Calculated properties

r2SCAN+rVV10 gives a surface Al atom (bonded to F and 4 O, and to F of the adsorbate; 3.4 Å below the adsorbate-free surface's top heavy atom) beside reacted SiF4 (split into F3Si (on Al, F and O) and F (on Al)) on a-Al2O3 (7.2 F/nm²) (coverage 0.90 per nm²) (remark: one small patch, and a learned potential made the glass; the surface is metastable, as it has a lower form; other products may be lower) a length of the Al–F bond of 1.77 Å, a shortest Al–O bond length of 1.81 Å, an Al-O bond length (max) of 1.99 Å and a length of the Al-F bond to the adsorbed species of 2.07 Å.